{"compound": "amorphous CH (atomic ratio C:H = 58:42, ρ = 1.526 g/cm³)", "method": "r2SCAN+rVV10", "remark": "a learned potential made the glass", "Young's modulus [GPa]": 61.7, "mean number of nearest neighbours": 3.23, "mean bond length ⟨d⟩ [Å]": 1.428, "formation energy E_f [eV atom⁻¹]": 0.0761, "hydrostatic stress (compression positive) [GPa]": 1.6}
{"compound": "amorphous C83Si10N7 at 3.096 g/cm³", "method": "r2SCAN+rVV10", "remark": "a learned potential made the glass", "Young's modulus [GPa]": 497, "mean number of nearest neighbours": 3.61, "mean bond length ⟨d⟩ [Å]": 1.580, "formation energy E_f [eV atom⁻¹]": 0.503, "hydrostatic stress (compression positive) [GPa]": 12}
{"compound": "amorphous C59B20N16Si5 at 2.551 g/cm³", "method": "r2SCAN+rVV10", "remark": "a learned potential made the glass", "Young's modulus [GPa]": 308, "mean number of nearest neighbours": 3.29, "mean bond length ⟨d⟩ [Å]": 1.534, "formation energy E_f [eV atom⁻¹]": 0.123, "hydrostatic stress (compression positive) [GPa]": 2.2}
{"compound": "amorphous N40Si39H21 at 2.855 g/cm³", "method": "r2SCAN+rVV10", "remark": "a learned potential made the glass", "Young's modulus [GPa]": 204, "mean bond length ⟨d⟩ [Å]": 1.778, "formation energy E_f [eV atom⁻¹]": -0.699, "hydrostatic stress (compression positive) [GPa]": 5.3}